1. Al1 Ga1 N2 (I-42d): r²SCAN (remark: signs depend on the cell's orientation) ionic contribution to the Pockels coefficient r63 0.70 pm/V, ionic contribution to the Pockels coefficient r41 0.68 pm/V